## intermetallic Sc₄NbGa₃ (space group I4/mmm)
SG4 results
calculated energy gap: 0.00 eV

## KIrSe2 (space group P-3m1)
DFT (PBEsol) results
m_h* (harmonic average over directions): 0.896 m₀
VRH shear modulus G: 34.38 GPa
E_VRH: 87.22 GPa
C11: 134.8 GPa
C12: 47.13 GPa

## cobalt(III) bromide (CoBr₃) (space group C2/m)
r2SCAN+rVV10 results
compression modulus: 26 GPa

## RbNa2TcO4 (space group I-4)
PET-OMat-S (machine-learned potential) results
C44: 17.61 GPa
Poisson's ratio (Hill): 0.306
longitudinal wave velocity of the polycrystalline aggregate: 4.181 km s⁻¹
transverse wave speed c_T in a polycrystalline solid: 2.210 km s⁻¹
θ_D from elastic constants: 282.7 K

## ordered PbSr₀.₅Ca₀.₅Se₂ (space group P2/m)
HSE06 hybrid DFT results
calculated minimum vertical band gap: 2.052 eV
m_h* (harmonic average over directions): 0.323 m₀

## CsLiGeF₆ (space group P312)
DFT (PBEsol) results
compression modulus: 28 GPa

## C₁₁H₂₄Cl₆Ga₂Te₂ (space group P1̄)
rVV10 results
volume: 12.9 A^3/atom

## HfWSi2C4 (space group P3m1), P3m1 order with 30% unlike pairs
WC results
remark: doubtful: it includes the strain energy of another functional's geometry
energy measured from that of the P3m1 ordering with an unlike-pair fraction of 20%: 35.20 meV per atom